Formula	Space group	Case	Theory	Remark	Result	measured
tetragonal ordered W0.25Mo0.75GeSi	P4mm, tetragonal	-	r2SCAN	-	near-Fermi-level density of states (DOS, window half-width ≈ 0.4 eV) 0.143 states/eV per atom	-
monoclinic ordered Hf0.5Ti0.5SSe	Pm, monoclinic	-	LDA	doubtful	near-Fermi-level density of states (DOS, window half-width ≈ 0.4 eV) 0.194 states/eV per atom	-
tetragonal IrAl2	P4/mmm, tetragonal	-	PBE	-	near-Fermi-level density of states (DOS, window half-width ≈ 0.4 eV) 0.322 states/eV per atom	-
shandite Sn2Co3S2	-	Ge_Sn (6-fold site), 1-in-8 replacement	PBE	-	near-Fermi-level density of states (DOS, window half-width ≈ 0.4 eV) 0.550 states/eV per atom; spin polarisation in the vicinity of the Fermi level 14.76 %; net spin magnetisation per cell 2.397 μ_B; maximum local spin moment 0.213 μ_B	-
hexagonal VSSe	P63mc, hexagonal	Cl_S, 1-in-8 replacement	LDA	-	near-Fermi-level density of states (DOS, window half-width ≈ 0.4 eV) 0.650 states/eV per atom; spin polarisation in the vicinity of the Fermi level -5.56 %; maximum local spin moment 0.556 μ_B	-
fluorite-type CuAl2	Fm-3m, cubic	-	PBE	-	near-Fermi-level density of states (DOS, window half-width ≈ 0.4 eV) 0.276 states/eV per atom	-
orthorhombic ordered Si2.5Ge0.5C2	Imm2, orthorhombic	B_C (site 1 of 2), B doping level: 12.5%	TPSS	-	near-Fermi-level density of states (DOS, window half-width ≈ 0.4 eV) 0.044 states/eV per atom	-
C15 Ir2Y	-	Zr_Y, 1-in-8 replacement	r2SCAN	-	near-Fermi-level density of states (DOS, window half-width ≈ 0.4 eV) 0.706 states/eV per atom	-
orthorhombic NiPtGeSi	Pmn21, orthorhombic	-	RPBE	-	near-Fermi-level density of states (DOS, window half-width ≈ 0.4 eV) 0.296 states/eV per atom	-
half-Heusler NiMnSb	F-43m	-	LDA (VWN)	-	near-Fermi-level density of states (DOS, window half-width ≈ 0.4 eV) 0.321 states/eV per atom; maximum local spin moment 3.516 μ_B	ordered moment = 3.85 μB (half-Heusler, for Mn, spin moment only, XMCD sum rules)
trigonal SnZrTe4	P-3m1, trigonal	-	LDA	-	near-Fermi-level density of states (DOS, window half-width ≈ 0.4 eV) 0.427 states/eV per atom	-
tetragonal ordered YTiGe0.5Si0.5	P4mm, tetragonal	V_Si^{0}, 24-atom host supercell	LDA	-	near-Fermi-level density of states (DOS, window half-width ≈ 0.4 eV) 1.104 states/eV per atom	-
TaSnSe4	P-3m1	neutral Se vacancy (next to 3 Ta), 24-atom cell	PBE+D3(BJ)	-	near-Fermi-level density of states (DOS, window half-width ≈ 0.4 eV) 0.280 states/eV per atom	-
B2 LiMg	Pm-3m	-	PBEsol	-	near-Fermi-level density of states (DOS, window half-width ≈ 0.4 eV) 0.415 states/eV per atom	-
rhombohedral Zr3CN	R-3, rhombohedral	C_i^{0}, 30-atom host supercell	PBEsol	-	near-Fermi-level density of states (DOS, window half-width ≈ 0.4 eV) 0.507 states/eV per atom	-
Fe5Co3	Im-3m	Ni substituting for Co, 1 in 12	PBEsol	doubtful	near-Fermi-level density of states (DOS, window half-width ≈ 0.4 eV) 0.664 states/eV per atom	-
tetragonal TiNbC2	P4/mmm, tetragonal	-	PBEsol	-	near-Fermi-level density of states (DOS, window half-width ≈ 0.4 eV) 0.312 states/eV per atom	-
MnP-type PdGe	Pnma	-	PBE	-	near-Fermi-level density of states (DOS, window half-width ≈ 0.4 eV) 0.294 states/eV per atom	-
cubic InAu2Lu	Fm-3m, cubic	-	PBE	-	near-Fermi-level density of states (DOS, window half-width ≈ 0.4 eV) 0.373 states/eV per atom	-
rhombohedral ordered Ge0.25Si0.75	R-3m, rhombohedral	-	r2SCAN	-	near-Fermi-level density of states (DOS, window half-width ≈ 0.4 eV) 0.439 states/eV per atom	-
α-titanium aluminum carbide 312	-	-	PBE	-	near-Fermi-level density of states (DOS, window half-width ≈ 0.4 eV) 0.328 states/eV per atom	-
Hf2InC MAX phase	P63/mmc	under +1.5% of biaxial strain in the (0001) plane (on the ordered crystal's own axes)	PBE	-	near-Fermi-level density of states (DOS, window half-width ≈ 0.4 eV) 0.282 states/eV per atom	-
monoclinic Al2Ga2NAsP2	Pm, monoclinic	-	r2SCAN	doubtful	near-Fermi-level density of states (DOS, window half-width ≈ 0.4 eV) 0.063 states/eV per atom	-
orthorhombic Ti7TaSi8	Pmmm, orthorhombic	-	PBEsol	-	near-Fermi-level density of states (DOS, window half-width ≈ 0.4 eV) 0.594 states/eV per atom	-